orthorhombic V₄WRh₅ (Pmmm, #47) / r2SCAN / states at Fermi level with spin-orbit coupling 0.86 per eV per atom / cohesive energy with spin-orbit coupling 5.58 eV/atom
cubic Ho₃Os₄Si₁₃ (Pm-3n, #223) / r2SCAN / states at Fermi level with spin-orbit coupling 0.28 per eV per atom
cubic V₄WMo (F-43m, #216) / r2SCAN / states at Fermi level with spin-orbit coupling 0.52 per eV per atom
monoclinic Sc₃GaTe₂ (C2/m, #12) / r2SCAN / states at Fermi level with spin-orbit coupling 0.20 per eV per atom
tetragonal LiBa₂Cu₃Sb₄ (P-4m2, #115) / r2SCAN / states at Fermi level with spin-orbit coupling 0.36 per eV per atom
orthorhombic MoNi₄Pt₃ (Immm, #71) / r2SCAN / states at Fermi level with spin-orbit coupling 1.25 per eV per atom
Sr3CuSn3 (C2/m) / r2SCAN / states at Fermi level with spin-orbit coupling 0.29 per eV per atom
orthorhombic BaMg₅Pt₂ (Immm, #71) / r2SCAN / states at Fermi level with spin-orbit coupling 0.54 per eV per atom
tetragonal W₄SiB (P4/mcc, #124) / r2SCAN / states at Fermi level with spin-orbit coupling 0.50 per eV per atom / cohesive energy with spin-orbit coupling 7.04 eV/atom
tetragonal TaRh (P4/mmm, #123) / r2SCAN / states at Fermi level with spin-orbit coupling 0.71 per eV per atom / cohesive energy with spin-orbit coupling 6.89 eV/atom
orthorhombic Au₂PdAl (Cmcm, #63) / r2SCAN / states at Fermi level with spin-orbit coupling 0.31 per eV per atom
orthorhombic Sc₅HfAu₆ (Immm, #71) / r2SCAN / states at Fermi level with spin-orbit coupling 0.61 per eV per atom